Calculated properties

At the DFT-r2SCAN level, O vacancy near the amorphous Al2O3/amorphous InGaZn4O7 interface (1.0 angstroms inside the InGaZn4O7 (amorphous) from interface 1) (remark: one site in one model; a metastable level in HSE06; the glass itself may hold the carrier; the same calculation in HSE06 missed its lab check) shows a defect level (+1/0) above EV of a-InGaZn4O7 of 1.12 eV.

At the DFT-r2SCAN level, O vacancy near the amorphous HfO2/amorphous InGaZn4O7 interface (interface 1, depth 6.7 Å into a-InGaZn4O7, CN(Ga) = 2, CN(Zn) = 1) (remark: one site in one model; a metastable level in HSE06; the glass itself may hold the carrier; the same calculation in HSE06 missed its lab check) shows a defect level (+1/0) above EV of a-InGaZn4O7 of 0.81 eV.